First-principles data

crystal	symmetry	theory	energy offset between the first and second valence bands [eV]
Ho3LaS6	P21/m	r2SCAN	0.36
K2CaI2Br2	Immm	r2SCAN+rVV10	0.16
TcSe3O4	Pm	r2SCAN+rVV10	0.58
K4CdF6	R-3c	r2SCAN	0.00